Simulation summary

r²SCAN+U run on monoclinic PbMnCr₂O₈ in C2/m finished: number of 6s electrons per lead atom in filled states = 1.9, centre of gravity of the occupied Pb 6s states with respect to the top of the valence band = -5.99 eV, number of 6p electrons per lead atom in filled states = 0.7, centre of gravity of the occupied Pb 6p states with respect to the top of the valence band = -4.33 eV, number of 3d electrons per manganese atom in filled states = 5.1, centre of gravity of the occupied Mn 3d states with respect to the top of the valence band = -2.34 eV
r²SCAN run on orthorhombic Sc₁₁Pt₄Au₉ in Cmmm finished: number of 3d electrons per scandium atom in filled states = 1.9, occupied Sc 3d band center relative to the Fermi level = -2.56 eV, number of 5d electrons per platinum atom in filled states = 9.0, occupied Pt 5d band center relative to the Fermi level = -3.83 eV, number of 5d electrons per gold atom in filled states = 9.6, occupied Au 5d band center relative to the Fermi level = -5.01 eV
r²SCAN+rVV10 run on In2AlSbSe6 in C2/c finished: number of 5s electrons per indium atom in filled states = 1.0, centre of gravity of the occupied In 5s states with respect to the top of the valence band = -6.03 eV, number of 5p electrons per indium atom in filled states = 1.5, number of 3p electrons per aluminum atom in filled states = 1.7, number of 5s electrons per antimony atom in filled states = 1.9, centre of gravity of the occupied Sb 5s states with respect to the top of the valence band = -7.94 eV
r²SCAN+rVV10 run on RbInI4 in R3c finished: number of 4p electrons per rubidium atom in filled states = 6.0, centre of gravity of the occupied Rb 4p states with respect to the top of the valence band = -9.81 eV, number of 5s electrons per indium atom in filled states = 1.0, centre of gravity of the occupied In 5s states with respect to the top of the valence band = -5.52 eV, number of 5p electrons per indium atom in filled states = 1.6, number of 5p electrons per iodine atom in filled states = 5.3
r²SCAN+U run on trigonal Sr₃Fe₂VO₉ in P3̄m1 finished: number of 3d electrons per iron atom in filled states = 5.6, occupied Fe 3d band center relative to the Fermi level = -6.14 eV, number of 3d electrons per vanadium atom in filled states = 2.8, occupied V 3d band center relative to the Fermi level = -4.50 eV, number of 2p electrons per oxygen atom in filled states = 5.1, occupied O 2p band center relative to the Fermi level = -2.95 eV
r²SCAN run on monoclinic SrCu(SeO₃)₂ in C2/c finished: number of 3d electrons per copper atom in filled states = 9.2, centre of gravity of the occupied Cu 3d states with respect to the top of the valence band = -2.19 eV, number of 4p electrons per selenium atom in filled states = 2.1, centre of gravity of the occupied Se 4p states with respect to the top of the valence band = -5.22 eV, number of 2p electrons per oxygen atom in filled states = 5.0, centre of gravity of the occupied O 2p states with respect to the top of the valence band = -3.06 eV
r²SCAN run on tetragonal ScZrPd₆ in P4/mmm finished: number of 3d electrons per scandium atom in filled states = 1.7, occupied Sc 3d band center relative to the Fermi level = -2.61 eV, number of 4d electrons per zirconium atom in filled states = 2.8, occupied Zr 4d band center relative to the Fermi level = -3.06 eV, number of 4d electrons per palladium atom in filled states = 9.3, occupied Pd 4d band center relative to the Fermi level = -2.93 eV
r²SCAN run on tetragonal Hf₃Mn₂Au in P4/mmm finished: number of 5d electrons per hafnium atom in filled states = 3.2, occupied Hf 5d band center relative to the Fermi level = -2.16 eV, number of 3d electrons per manganese atom in filled states = 5.7, occupied Mn 3d band center relative to the Fermi level = -2.35 eV, number of 5d electrons per gold atom in filled states = 9.5, occupied Au 5d band center relative to the Fermi level = -5.45 eV
r²SCAN run on orthorhombic ZrZn in Pnma finished: number of 4d electrons per zirconium atom in filled states = 3.4, occupied Zr 4d band center relative to the Fermi level = -1.58 eV, number of 3d electrons per zinc atom in filled states = 9.9, occupied Zn 3d band center relative to the Fermi level = -7.27 eV
r²SCAN run on tetragonal La₂Rh₃AgAs₄ in P4̄m2 finished: number of 5d electrons per lanthanum atom in filled states = 2.2, occupied La 5d band center relative to the Fermi level = -2.75 eV, number of 4f electrons per lanthanum atom in filled states = 0.2, occupied La 4f band center relative to the Fermi level = -1.82 eV, number of 4d electrons per rhodium atom in filled states = 8.3, occupied Rh 4d band center relative to the Fermi level = -2.71 eV
r²SCAN run on trigonal MgZr in P3̄m1 finished: number of 4d electrons per zirconium atom in filled states = 3.2, occupied Zr 4d band center relative to the Fermi level = -1.50 eV
r²SCAN run on monoclinic Pd₃AgTe in P2₁/m finished: number of 5p electrons per tellurium atom in filled states = 4.0, occupied Te 5p band center relative to the Fermi level = -4.98 eV
r²SCAN+rVV10 run on TeSe in I4/m finished: number of 5s electrons per tellurium atom in filled states = 1.9, occupied Te 5s band center relative to the Fermi level = -11.27 eV, number of 5p electrons per tellurium atom in filled states = 3.7, occupied Te 5p band center relative to the Fermi level = -3.27 eV, number of 4p electrons per selenium atom in filled states = 4.3, occupied Se 4p band center relative to the Fermi level = -3.39 eV
r²SCAN+U run on monoclinic Tl₃Cu₂CrF₉ in C2/m finished: number of 6s electrons per thallium atom in filled states = 1.9, occupied Tl 6s band center relative to the Fermi level = -3.98 eV, number of 6p electrons per thallium atom in filled states = 0.5, occupied Tl 6p band center relative to the Fermi level = -5.44 eV, number of 3d electrons per copper atom in filled states = 9.5, occupied Cu 3d band center relative to the Fermi level = -2.87 eV
r²SCAN+U+rVV10 run on monoclinic RbCuVCl₆ in C2 finished: number of 3p electrons per chlorine atom in filled states = 5.5, centre of gravity of the occupied Cl 3p states with respect to the top of the valence band = -2.58 eV
r²SCAN+rVV10 run on monoclinic Ba₆Bi₂PS in P2₁/c finished: number of 5p electrons per barium atom in filled states = 6.0, occupied Ba 5p band center relative to the Fermi level = -14.47 eV, number of 6s electrons per bismuth atom in filled states = 1.8, occupied Bi 6s band center relative to the Fermi level = -10.45 eV, number of 6p electrons per bismuth atom in filled states = 4.9, occupied Bi 6p band center relative to the Fermi level = -1.94 eV
r²SCAN run on orthorhombic NbCuGe in Pnma finished: number of 4p electrons per germanium atom in filled states = 3.2, occupied Ge 4p band center relative to the Fermi level = -4.14 eV
r²SCAN run on orthorhombic ScZnInGa in Pmmm finished: number of 3d electrons per scandium atom in filled states = 2.2, occupied Sc 3d band center relative to the Fermi level = -1.78 eV, number of 3d electrons per zinc atom in filled states = 10, occupied Zn 3d band center relative to the Fermi level = -7.54 eV, number of 5s electrons per indium atom in filled states = 1.2, occupied In 5s band center relative to the Fermi level = -5.99 eV
r²SCAN+rVV10 run on C19H15NO5 in P-1 finished: number of 2p electrons per nitrogen atom in filled states = 3.2, centre of gravity of the occupied N 2p states with respect to the top of the valence band = -6.46 eV
r²SCAN run on U2MnCo3Si4 in P-4m2 finished: number of 6d electrons per uranium atom in filled states = 3.1, occupied U 6d band center relative to the Fermi level = -3.28 eV, number of 5f electrons per uranium atom in filled states = 2.8, occupied U 5f band center relative to the Fermi level = -0.77 eV, number of 3d electrons per manganese atom in filled states = 5.7, occupied Mn 3d band center relative to the Fermi level = -2.73 eV
r²SCAN run on orthorhombic V₂Co₃Ga₃ in Immm finished: number of 4p electrons per gallium atom in filled states = 2.5, occupied Ga 4p band center relative to the Fermi level = -4.22 eV
r²SCAN run on hexagonal ErZnGa in P6₃mc finished: number of 4p electrons per gallium atom in filled states = 2.9, occupied Ga 4p band center relative to the Fermi level = -2.34 eV
r²SCAN+rVV10 run on C8H16Ag2N8Pt in P-1 finished: number of 4d electrons per silver atom in filled states = 9.7, centre of gravity of the occupied Ag 4d states with respect to the top of the valence band = -3.56 eV, number of 5d electrons per platinum atom in filled states = 8.5, centre of gravity of the occupied Pt 5d states with respect to the top of the valence band = -2.45 eV, number of 2p electrons per carbon atom in filled states = 2.7, centre of gravity of the occupied C 2p states with respect to the top of the valence band = -5.34 eV
r²SCAN run on La3Pd2Ge7 in P2/m finished: number of 4s electrons per germanium atom in filled states = 1.4, occupied Ge 4s band center relative to the Fermi level = -8.32 eV, number of 4p electrons per germanium atom in filled states = 2.6, occupied Ge 4p band center relative to the Fermi level = -2.83 eV